First-principles data

At the HSE06 level, SiGe$_7$ [P-4m2] (at p = 3 GPa) shows a theoretical lowest direct band-gap energy E$_{dir}$ of 1.030 eV.

At the SevenNet-l3i5 (machine-learned potential) level, IrPdSi [P4/nmm] shows an E$_f$ of -0.42 eV/atom.

According to PBEsol, CoPtNi2Si5 [P3m1] has an E$_f$ of -0.46 eV/atom.

According to optB88-vdW, Ta2NbGa2 [P4/mbm] has a density of states within about 0.2 eV of the Fermi energy of 0.354 states/eV per atom.